First-principles data

| Crystal | Symmetry | Theory | Formation energy [eV per atom] |
|---|---|---|---|
| Cu₂TcCl₆ (copper technetium chloride) | R3̄ | r2SCAN+rVV10 | -0.9 |
| MgRb₂SiS₄ | F222 | r2SCAN+rVV10 | -1.4 |